{"formula": "SrCu2Ge2", "sg": "I4/mmm, no. 139", "case": "r²SCAN geometry", "xc": "PBEsol + Boltzmann transport with a constant mean free path", "remark": "the same calculation in r2SCAN missed its lab check", "low-field Hall coefficient R0 for H ∥ a at T = 295 K [×10⁻¹⁰ m³/C]": 1.32, "ordinary Hall resistivity per unit field ρH/B at 295 K for weak B along c (negative for electron-like conduction) [×10⁻¹⁰ m³/C]": -0.466, "directional mean of the ordinary Hall coefficient for ωcτ ≪ 1 at 295 K (RH < 0 for electrons) [×10⁻¹⁰ m³/C]": 0.724}
{"formula": "amorphous HfO2 layer between (001)-oriented TiN electrodes with an additional 5.2 oxygen atoms per square nanometre", "case": "O vacancy (2.1 Å into the amorphous HfO2 from the electrode's outer plane; nearest its centre are O at 2.3 Å, Ti at 2.4 Å and O at 2.5 Å) in a stack", "xc": "PBEsol on r2SCAN geometries", "remark": "atoms' shifts narrowly missed their lab check; one small model of the interface; the stack has a lower, rebuilt form", "defect-induced N 1s BE shift in the initial-state approximation (one atom, 3.0 Å from the defect center) [eV]": 0.21, "defect-induced N 1s BE shift in the initial-state approximation (one atom, 3.1 Å from the defect center) [eV]": 0.21, "defect-induced ΔEB(O 1s) (initial state, averaged over 2 atoms 3.1 Å from the defect center) [eV]": 0.12, "defect-induced Ti 2p BE shift in the initial-state approximation (one atom, 3.2 Å from the defect center) [eV]": 0.19, "defect-induced Ti 2p BE shift in the initial-state approximation (one atom, 3.3 Å from the defect center) [eV]": 0.17, "defect-induced O 1s BE shift in the initial-state approximation (one atom, 3.3 Å from the defect center) [eV]": 0.09}
{"formula": "reaction MoH2(EtCp)2* → MoH2(EtCp)* + (EtCp)* on Mo(110)", "xc": "r2SCAN+rVV10//rev-vdW-DF2", "remark": "this method puts whole depositions too far uphill", "ΔE_rxn (species adsorbed separately) [eV]": -0.45}
{"formula": "wurtzite AlN with 16.7% Mg and 16.7% Ti on the cation sublattice", "case": "(0001) film, equibiaxial strain +2%, one SQS realization, cell contents Al32Mg8Ti8N48", "xc": "r2SCAN+rVV10", "crystallographic density [g cm⁻³]": 3.263, "effective frequency of polar phonons polarised perpendicular to c [cm^-1]": 603, "effective frequency of polar phonons polarized along c [cm^-1]": 512}
{"formula": "an adlayer of TaCp on Al-terminated Al3Ta(110)", "case": "1.86 nm² cell", "xc": "r2SCAN+rVV10//rev-vdW-DF2", "remark": "not checked against measurements; at best metastable in rev-vdW-DF2; a forced packing, past saturation; may be too high, as it was run without spin", "average formation energy per adsorbed species at 4.8 per square nanometre, referred to solid tantalum and the gases CH4 and H2 [eV]": 6.47}
{"formula": "a-SiO2 on a-InGaZnO4 (model 2)", "case": "Ga atom (bonded to 4 O at 1.78 to 1.88 Å; 2.3 Å into the amorphous InGaZnO4 from the interface) in a stack", "xc": "PBEsol ΔSCF on HSE06 geometries", "remark": "atoms' shifts narrowly missed their lab check; one small model of the interface", "Ga 2p CLS vs. mean BE inside a-InGaZnO4 [eV]": -0.08, "initial-state component of the gallium 2p chemical shift from the mean peak position inside the amorphous InGaZnO4 [eV]": -0.06, "electronic relaxation contribution to the Ga 2p BE shift from the average over interior gallium atoms of the amorphous InGaZnO4 [eV]": -0.02}
{"formula": "wurtzite AlN", "sg": "P63mc", "case": "vacancy of N next to interstitial H, charge +1, spin 1/2, about C1 symmetry, nucleus: Al with 1 H at 1.79 Å and 3 N at 1.84 to 1.85 Å, 3.43 Å from the atom with the most spin", "xc": "HSE06", "remark": "this charge is never the stable one; the isotropic part lacks core polarization", "²⁷Al Fermi contact coupling A_iso [MHz]": 30.1, "²⁷Al anisotropic hyperfine constant b (A∥ = a + 2b) [MHz]": 4.07}
{"formula": "bixbyite In2O3", "case": "Ru_In center, energetically preferred configuration in each charge state", "xc": "HSE06", "remark": "the supercell may bias an open shell's anisotropy; not checked against measurements", "rate of change of formation energy with (001) in-plane biaxial tensile strain at charge 0 [meV/%]": 61, "strain derivative of the defect formation energy for uniaxial stress along [110] (tensile strain positive), charge state 0, minimum over defect orientations [meV/%]": 17, "strain derivative of the defect formation energy for uniaxial stress along [110] (tensile strain positive), charge state 0, maximum over defect orientations [meV/%]": 25}